Formula & Method & Remark & φBn [eV] & φBp [eV] \\
\hline
interface between ErSi and BP(110) & r²SCAN with HSE06 band edges & this method failed a lab check: a barrier's change between two contacts on one III–V crystal; this method failed a lab check: a barrier's change between two nitrides or other such compounds on Si or Ge; 4f levels left out & 1.37 & 0.58 \\